Computed values

monoclinic HfO2 (P2_1/c), Fe-on-Hf substitution (FeHf), charge 0, spin 2, about C1 symmetry, nucleus: O with 1 Fe at 2.06 Å and 3 Hf at 2.17 to 2.42 Å, 2.06 Å from the atom with the most spin | DD-PBE0 on HSE06 geometries (remark: the ground state is unsure) | ¹⁷O isotropic hyperfine coupling constant: -4.88 MHz | ¹⁷O axial hyperfine parameter b with A∥ = a + 2b: 1.43 MHz | ¹⁷O quadrupolar coupling constant CQ: -4.06 MHz | spin density integrated over the atom's Voronoi cell: 0.007 electrons
alpha-quartz SiO2 (P3221), Sb on Si's site, charge 0, spin 1/2, about C1 symmetry, nucleus: O with 2 Si at 1.62 to 1.63 Å, 3.32 Å from the atom with the most spin | hybrid DFT (HSE06) | ¹⁷O isotropic hyperfine coupling constant: -10.7 MHz | ¹⁷O axial hyperfine parameter b with A∥ = a + 2b: -1.48 MHz | ¹⁷O quadrupolar coupling constant CQ: -5.32 MHz | EFG asymmetry parameter η: 0.35 | spin density integrated over the atom's Voronoi cell: 0.021 electrons | s contribution to the site's PAW-sphere spin magnetisation: 0.001 electrons